Computed values

We ran r²SCAN on fcc Cu(100) with one adsorbed Cu atom per cell (102 Å² surface supercell) and found that its mean adsorbate–surface bond length d(Cu–Cu) is 2.38 Å.